{"compound": "Cu1 Mg1 Zn1", "space_group": "Imma, #74", "method": "r²SCAN", "ρ_calc [g/cm^3]": 5.72, "energy above the convex hull of competing phases [meV atom⁻¹]": -19, "cohesive energy Ec [eV atom⁻¹]": 2.57, "DOS at the Fermi level [per eV per atom]": 0.23}
{"compound": "C4 Sc1 Zr3", "space_group": "I4/mmm, #139", "method": "r²SCAN", "ρ_calc [g/cm^3]": 5.86, "energy above the convex hull of competing phases [meV atom⁻¹]": 52, "cohesive energy Ec [eV atom⁻¹]": 7.29, "DOS at the Fermi level [per eV per atom]": 0.28}
{"compound": "Pd4SbTe6I", "space_group": "P3m1", "method": "r2SCAN+rVV10", "ρ_calc [g/cm^3]": 7.87, "energy above the convex hull of competing phases [meV atom⁻¹]": 38, "cohesive energy Ec [eV atom⁻¹]": 3.42, "DOS at the Fermi level [per eV per atom]": 0.37}
{"compound": "Be1 Hg2 Te4 Zn1", "space_group": "I4̄2m, #121", "method": "r²SCAN", "ρ_calc [g/cm^3]": 6.81, "energy above the convex hull of competing phases [meV atom⁻¹]": 31, "cohesive energy Ec [eV atom⁻¹]": 2.23}